According to HSE06+rVV10 on r²SCAN+rVV10 geometries, single Sb atom on freestanding pristine monolayer 1T-PtS$_{2}$ (remark: the same calculation in r2SCAN+rVV10 missed its lab check; may not be converged) has a binding energy (at its deepest site, against the free atom, positive if bound) of 1.09 eV and an energy relative to the free atom (at the transition state for passing through) of 1.97 eV.